Computed values

Crystal	Case	Theory	Remark	Result
thermal ALD of TiSi2 on Si-terminated C49-TiSi2(021) (axes a < c < b) from TiI4, then SiH3Cl	doses: 10 Pa for 2 s then 100 Pa for 10 s, with 5 s purges	a mean-field microkinetic model on r2SCAN+rVV10//rev-vdW-DF2 (worse than guessing on published processes)	this model missed its lab check; some by-products' volatility is assumed; no growth of TiSi2; that may be false, as this functional puts deposition too far uphill; not yet steady	net number of Si atoms deposited per unit area per cycle at 200 °C 0.00 atoms/nm²; net number of Ti atoms deposited per unit area per cycle at 200 °C 0.00 atoms/nm²
thermal ALD of WSi2 on Si-terminated tetragonal WSi2(112) from W(CH3)6, then SiH3N(CH3)2	doses: 10 Pa for 2 s then 100 Pa for 10 s, with 5 s purges	a mean-field microkinetic model on rev-vdW-DF2 (worse than guessing on published processes)	this model missed its lab check; growth from the precursor alone may be false; the model has no sink for the precursor's carbon, so any that stays limits growth; saturation is unsure, as dense layers rebuild the surface; self-limited growth, with solid C favoured	net number of Si atoms deposited per unit area per cycle at 400 °C 1.3 atoms/nm²; net number of W atoms deposited per unit area per cycle at 400 °C 0.63 atoms/nm²
TaSi2-on-TaSi2(10-12) thermal ALD (Si-terminated starting surface, TaCl5 pulse then Si2H6 pulse)	doses: 10 Pa for 2 s then 100 Pa for 10 s, with 5 s purges	a mean-field microkinetic model on optB88-vdW//rev-vdW-DF2 (worse than guessing on published processes)	this model missed its lab check; some by-products' volatility is assumed; saturation is unsure, as dense layers rebuild the surface; no growth of TaSi2; that may be false, as this functional puts deposition too far uphill	net number of Si atoms deposited per unit area per cycle at 100 °C 0.00 atoms/nm²; net number of Ta atoms deposited per unit area per cycle at 100 °C 0.00 atoms/nm²; net number of Si atoms deposited per unit area per cycle at 200 °C 0.00 atoms/nm²; net number of Ta atoms deposited per unit area per cycle at 200 °C 0.00 atoms/nm²